Computed values

oxidation of the Ge–Si bond in the SiGe cluster model GeH2(SiH3)-SiH3 by H2O2 in aqueous solution, 2 further explicit waters, etchant at 1 mol/L, an alternative to the lowest path found, one-step oxidation by DLPNO-CCSD(T)/CBS//B3LYP-D4 plus ωB97M-V/SMD solvation (remark: this method missed its lab check; ωB97M-V's barriers for Ge and SiGe are far above those from measured etch rates) -> largest free energy barrier at 25 °C measured from the reactants or any preceding minimum 142.0 kJ/mol
SiO2(101) (α-cristobalite, single SiOH: 4.9 nm⁻²), Si atom (in C2H6ClO3Si; bonded to O, C and Cl, and to O of the surface) of the adsorbed product of the step O-SiMe2Cl* + O3 → O-SiMeCl(OOOMe)* (earlier: SiMe2Cl2 binds at O-H and loses Cl as HCl), coverage 0.61 per nm² by r2SCAN ΔSCF on r2SCAN+rVV10 geometries (remark: not checked against measurements; the product may have lower forms) -> core-level Si 2p3/2 binding-energy shift (relative to Si bonded to 2 C and 2 Cl in gaseous SiMe2Cl2) 0.14 eV, initial-state part of the Si 2p3/2 shift (relative to Si bonded to 2 C and 2 Cl in gaseous SiMe2Cl2) 0.58 eV, final-state (screening) part of the Si 2p3/2 shift (relative to Si bonded to 2 C and 2 Cl in gaseous SiMe2Cl2) -0.44 eV
bilayer of PtSSe (Se-Pt-S from the bottom) on GaS sliding from AbbA BaC to AbbA CbA stacking, sites lettered from the bottom, anions in capitals, strained to a common lattice by DFT-LDA (remark: not checked against measurements; the LDA lacks long-range dispersion) -> interlayer binding energy (in AbbA BaC stacking) 9.38 meV/Å²
F* on Si-terminated NiSi2(111), the most weakly bound atom of an adsorbed layer of 9.8 F atoms/nm² (5 per cell), with the others left on the surface, most stable site by rev-vdW-DF2 (remark: metastable, as a structure with another adatom moved lies lower) -> F vibrational frequency (lowest of three modes, frozen lattice) 20 cm^-1, frequency ν of the second stiffest of the three localized F modes with the host held fixed 94 cm^-1, largest of the three fluorine vibration frequencies in the rigid-lattice approximation 639 cm^-1
a-InGaZnO (In:Ga:Zn = 4:1:1), O atom (bonded to 3 In and 1 Ga; 3.08 Å from the defect) at an O vacancy (charge 0; the missing O was bonded to 3 In; nearest metals In at 1.7 Å, In at 2.1 Å, In at 2.5 Å, In at 3.1 Å and In at 3.1 Å) by LAK on r2SCAN geometries (remark: such values missed their lab check; a learned potential made the glass; it may ionize in a larger cell) -> ¹⁷O quadrupolar coupling constant C_Q -1.85 MHz
H interstitial defect in a-In-Ga-Sn-Zn-O (In:Ga:Sn:Zn = 2:1:1:2 at.), mean over O sites bonded to 1 In + 1 Sn + 2 Zn by r2SCAN meta-GGA (remark: a learned potential made the glass; not checked against measurements) -> relative site energy versus the average O site (q = +1) 0.04 eV
bare m-ZrO2(-111) surface, ordered monolayer of the carboxylic acid C8H8O2 (R-COOH → RCOO* + H*, R = benzyl, H* on a surface anion) by BEEF-vdW on rev-vdW-DF2 geometries (remark: this kind of calculation missed its lab check) -> energetically most favourable coverage on a per-molecule basis, of 2.25 and 4.51 2.25 molecules/nm²
the reaction MoP(PF3)4* → Mo(PF3)4* + P* on Mo/N-terminated β-Mo2N(001) by harmonic transition-state theory on optB88-vdW//rev-vdW-DF2 (remark: the same calculation in rev-vdW-DF2 missed its lab check on barriers; only an estimate, as no saddle converged) -> lg(k_rev/s⁻¹) at 300 °C, site-normalised, unit coverages 3.1